## (10-14)-oriented MnCl2 surface, reaction Mn* + 2 Cl* + 2 CH3SH(g) → Mn vacancy + Mn(SCH3)2(g) + 2 HCl(g) at a top Mn atom (originally bonded to 5 Cl), 1.58 nm² cell
rev-vdW-DF2//r2SCAN+rVV10 results
remark: r2SCAN+rVV10 missed its lab check on which materials etch
overall reaction energy per atom removed: 3.64 eV